Simulation summary

Compound	Symmetry	System	Method	Remark	Isotropic component of the germanium-73 hyperfine tensor [MHz]	⁷³Ge axial hyperfine parameter b (defined by A∥ = a + 2b) [MHz]
zincblende SiGe	-	W_Si, an ordered alloy, charge 0, spin 1, about Td symmetry, nucleus: Ge with 3 Si at 2.40 Å and 1 W at 2.49 Å, 2.49 Å from the atom with the most spin, mean of 4 alike	PBEsol on HSE06 geometries	the isotropic part lacks core polarization	11.5	0.47
diamond-cubic Ge	Fd-3m	nearest-neighbor P_Ge–V_Ge pair, at the measured lattice, charge 0, spin 1/2, about Cs symmetry, nucleus: Ge with 4 Ge at 2.44 to 2.49 Å, 5.86 Å from the atom with the most spin, mean of 2 alike	r2SCAN on HSE06 geometries	probably depends on the cell's size; sensitive to the k-mesh; rough, as it's sensitive to the k-mesh; the isotropic part lacks core polarization	-10.7	-2.23
rutile GeO2	P42/mnm	Y on Ge's site, charge 0, spin 1/2, about Cs symmetry, nucleus: Ge with 6 O at 1.87 to 1.92 Å, 3.22 Å from the atom with the most spin	r2SCAN on HSE06 geometries	the isotropic part lacks core polarization	1.92	-0.04